First-principles data

With DFT-PBEsol, we obtain for RbGeCl3 (space group Cmcm) a bulk modulus B of 26 GPa.
Calculations on FeKO3 (space group Pm-3m, No. 221) (on the lattice of KOsO3) with DFT-HSE06 yield a bulk modulus B of 86 GPa.
With DFT-r2SCAN, we obtain for AlAgY (space group P-6m2, No. 187) a bulk modulus B of 79 GPa.
Calculations on Ag2Mg2Sr (space group I4/mmm, No. 139) (on the lattice of SrMg2Zn2) with DFT-PBEsol yield a bulk modulus B of 52 GPa.